Computed values

PET-OMat-S (machine-learned potential) gives Pt4Ag3 (I4/mmm) a bulk modulus K of 158 GPa.